Simulation summary

## WPd6Pt2 in No. 12
r²SCAN results
electrons per atom (filled shells, W 5d): 4.6
band centre from the Fermi level (filled shells, W 5d): -3.72 eV
electrons per atom (filled shells, Pd 4d): 9.2
band centre from the Fermi level (filled shells, Pd 4d): -2.96 eV
electrons per atom (filled shells, Pt 5d): 8.9
band centre from the Fermi level (filled shells, Pt 5d): -3.50 eV

## CaRhZn4 in F-43m
r²SCAN results
electrons per atom (filled shells, Rh 4d): 8.8
band centre from the Fermi level (filled shells, Rh 4d): -1.46 eV
electrons per atom (filled shells, Zn 3d): 10
band centre from the Fermi level (filled shells, Zn 3d): -7.35 eV

## 2H-niobium diselenide
r²SCAN+rVV10 results
electrons per atom (filled shells, Nb 4d): 4.1
electrons per atom (filled shells, Se 4p): 4.3
band centre from the Fermi level (filled shells, Se 4p): -3.05 eV

## TlScW2O8 in C2/c
r²SCAN results
electrons per atom (filled shells, W 5d): 3.1
band centre from the valence band top (filled shells, W 5d): -4.69 eV
electrons per atom (filled shells, O 2p): 4.8
band centre from the valence band top (filled shells, O 2p): -3.00 eV

## Sc2PuCl6 in No. 12
r²SCAN+rVV10 results
electrons per atom (filled shells, Cl 3p): 5.3
band centre from the valence band top (filled shells, Cl 3p): -5.49 eV

## Ba2CuFe2F14 in No. 2
r²SCAN+U results
electrons per atom (filled shells, F 2p): 5.6
band centre from the valence band top (filled shells, F 2p): -2.71 eV

## Mo2Co3Si in No. 194
r²SCAN results
electrons per atom (filled shells, Mo 4d): 5.3
band centre from the Fermi level (filled shells, Mo 4d): -2.72 eV
electrons per atom (filled shells, Co 3d): 7.8
band centre from the Fermi level (filled shells, Co 3d): -2.32 eV
electrons per atom (filled shells, Si 3p): 3.0
band centre from the Fermi level (filled shells, Si 3p): -4.62 eV

## C13H10BrNO in No. 4
r²SCAN+rVV10 results
electrons per atom (filled shells, C 2p): 2.7
band centre from the valence band top (filled shells, C 2p): -5.05 eV
electrons per atom (filled shells, H 1s): 0.7
band centre from the valence band top (filled shells, H 1s): -6.19 eV
electrons per atom (filled shells, O 2p): 4.6
band centre from the valence band top (filled shells, O 2p): -5.02 eV